Calculated properties

Q: What does r²SCAN+rVV10 give for a-HfO2 (initially 6.7 OH/nm²) with 1.7 OH/nm² replaced by Br (simulation cell with a 1.20 nm² cross-section parallel to the surface) (remark: a rebuilt layer, which a real surface needn't reach; one patch of a glass that a learned potential made)?
A: The number of broken back bonds in the cell is 1.

Q: What does r²SCAN+rVV10 give for copper (111) surface, bare before adsorption, with 4.6 × 10¹⁴ N atoms/cm² adsorbed (simulation cell with a 0.66 nm² cross-section parallel to the surface) (remark: a rebuilt layer, which a real surface needn't reach)?
A: The number of broken back bonds in the cell is 6.

Q: What does r²SCAN+rVV10 give for Si(100)-(2×1), with one H on each dimer atom, after replacing 0.8 H per nm² by Br (1.18 nm² cell)?
A: The number of broken back bonds in the cell is 0.0.